Q: What does HSE06 on r²SCAN+rVV10 geometries give for cation–anion co-doped tetragonal ZrO2 (P42/nmc) with Sc on 3.12% of cation sites and H on 1.56% of anion sites (stress-free, Zr31ScO63H SQS supercell, one configuration) (remark: the same calculation in r2SCAN+rVV10 missed its lab check)?
A: The energy relative to the polar orthorhombic Pca2_1 phase is 32.1 meV per formula unit.

Q: What does r²SCAN+rVV10 give for monoclinic (P21/c) Hf0.5Zr0.5O2 with Tb on 6.25% of the cation sites and compensating vacancies on 1.56% of the O sites (stress-free, one quasi-random Hf15Zr15Tb2O63 cell) (remark: not checked against measurements)?
A: The energy relative to the polar orthorhombic Pca2_1 phase is -26.4 meV per formula unit.

Task: estimate the DFT (LDA) result for P21/c monoclinic ZrO2 with cation-site Y (6.25%) and anion-site Cl (3.12%) (stress-free, Zr30Y2O62Cl2 SQS supercell, one configuration) (remark: not checked against measurements).
Answer: energy relative to the polar orthorhombic Pca2_1 phase -46.3 meV per formula unit

Task: estimate the DFT (LDA) result for orthorhombic antipolar Hf0.25Zr0.75O2 (space group No. 61, Pbca) containing silicon on 6.25% of its cation sites (stress-free, Zr23Hf7Si2O64 SQS supercell, one configuration) (remark: not checked against measurements; a more distorted form of the stress-free polar phase is lower).
Answer: energy relative to the polar orthorhombic Pca2_1 phase 14.1 meV per formula unit

Task: estimate the r²SCAN+rVV10 result for antipolar orthorhombic (Pbca) ZrO2 co-doped with 3.12 cat.% Si and 3.12 cat.% Ti (stress-free, Zr30SiTiO64 SQS supercell, one configuration) (remark: not checked against measurements; the polar phase is strongly distorted).
Answer: energy relative to the polar orthorhombic Pca2_1 phase 5.2 meV per formula unit

Task: estimate the DFT-PBEsol result for P21/c monoclinic Hf0.5Zr0.5O2 with cation-site Y (6.25%) and anion-site H (3.12%) (stress-free, Hf15Zr15Y2O62H2 SQS supercell, one configuration) (remark: not checked against measurements).
Answer: energy relative to the polar orthorhombic Pca2_1 phase -48.1 meV per formula unit

Task: estimate the DFT (LDA) result for tetragonal (P42/nmc) Hf0.5Zr0.5O2 with Al on 3.12% of the cation sites, Sc on 3.12% of the cation sites and compensating vacancies on 1.56% of the O sites (stress-free, one quasi-random Hf15Zr15AlScO63 cell) (remark: the same calculation in r2SCAN+rVV10 missed its lab check).
Answer: energy relative to the polar orthorhombic Pca2_1 phase 8.7 meV per formula unit

Task: estimate the r²SCAN+rVV10 result for antipolar orthorhombic (Pbca) Hf0.5Zr0.5O2 with Si on 3.12% of the cation sites and Ce on 3.12% of the cation sites (stress-free, one quasi-random Hf15Zr15SiCeO64 cell) (remark: not checked against measurements).
Answer: energy relative to the polar orthorhombic Pca2_1 phase 4.3 meV per formula unit

Q: What does DFT (LDA) give for the P21/c polymorph of HfO2 with an overall cation-site Y occupancy of 12.5%, a compensating O-site vacancy fraction of 3.12% and the dopants ordered to fill contiguous cation planes one at a time, perpendicular to the polar polymorph's c axis (σ = 0, Hf28Y4O62 supercell) (remark: not checked against measurements; a more distorted form of the stress-free polar phase is lower)?
A: The energy relative to the polar orthorhombic Pca2_1 phase is -23.4 meV per formula unit.

Q: What does r²SCAN+rVV10 give for antipolar orthorhombic (Pbca) HfO2 co-doped with 6.25 cat.% Y and 3.12 cat.% W (stress-free, Hf29Y2WO64 SQS supercell, one configuration) (remark: not checked against measurements)?
A: The energy relative to the polar orthorhombic Pca2_1 phase is -19.7 meV per formula unit.

Q: What does r²SCAN+rVV10 give for Zn/Mo co-substituted ZrO2 (monoclinic, P21/c) with cation fractions of 3.12% and 3.12%, respectively (stress-free, Zr30ZnMoO64 SQS supercell, one configuration) (remark: not checked against measurements)?
A: The energy relative to the polar orthorhombic Pca2_1 phase is -30.9 meV per formula unit.

Q: What does DFT-r2SCAN give for tetragonal-phase HfO2 (P42/nmc) with substitutional carbon on 1.56% of the anion sublattice and 1.56% of oxygen sites left empty as compensating vacancies (σ = 0, Hf32CO62 supercell) (remark: the same calculation in r2SCAN+rVV10 missed its lab check; the tetragonal cell is distorted, and is tetragonal only on average)?
A: The energy relative to the polar orthorhombic Pca2_1 phase is 40.5 meV per formula unit.

Task: estimate the DFT (LDA) result for antipolar orthorhombic (Pbca) ZrO2 co-doped with 9.38 cat.% Y and 9.38 cat.% V (stress-free, Zr26Y3V3O64 SQS supercell, one configuration) (remark: not checked against measurements; the polar phase is strongly distorted).
Answer: energy relative to the polar orthorhombic Pca2_1 phase 10.5 meV per formula unit